With r2SCAN meta-GGA, we obtain for an In atom (neighbours O at 2.09, 2.10, 2.10, 2.20 and 2.24 Å; nearest metal In at 3.12 Å; 5.58 Å from the defect) at an O vacancy with one H 2.6 Å away (charge 0; as H on metal; the missing O was bonded to 1 Ga and 3 Zn; the metals nearest to the vacant site are Ga at 2.0 Å, Zn at 2.3 Å, Zn at 2.6 Å, Zn at 2.8 Å and Zn at 3.3 Å) in reduced-density amorphous InGaZnO4 (ρ = 5.53 g cm⁻³) (remark: not checked against measurements; a learned potential made the glass; the structure isn't a minimum in HSE06; it may ionize in a larger cell; this method's Ga and In couplings were 30 to 70% too small in two measured radicals; the isotropic part lacks core polarization; this form is never the stable one in HSE06) an a_iso(¹¹⁵In) of 106 MHz, a smallest-magnitude principal value of the ¹¹⁵In hyperfine tensor of 105 MHz, a principal hyperfine parameter Aii of ¹¹⁵In (second largest in magnitude) of 105 MHz and a principal hyperfine parameter Aii of ¹¹⁵In (largest in magnitude) of 107 MHz.